Calculated properties

MgZnO2 (R-3m), (10-10) surface, 3.5 Å film by PBE+D3(BJ) → surface energy 2.1 J/m²
(100)-oriented Co2NiSi6 surface (Immm, #71), film thickness 5.7 Å by DFT-LDA (remark: doubtful: it includes the strain energy of another functional's geometry) → surface energy 2.0 J/m²
(11-20)-oriented Li2ClBr surface (P3m1, #156), film thickness 16.0 Å by MS2 (remark: doubtful: it includes the strain energy of another functional's geometry) → surface energy 0.2 J/m²
PtSn4 (Ccce), (001) surface, 9.6 Å film by DFT (PBE) (remark: doubtful: it includes the strain energy of another functional's geometry) → surface energy 0.7 J/m²